Simulation summary

the PtSn2(110)/LaZn(110) interface was studied in r2SCAN+rVV10, where its interfacial work of separation equals 1.96 J m⁻², its shortest distance across the interface equals 2.63 Å and its contact potential difference (CPD) equals 1.43 eV.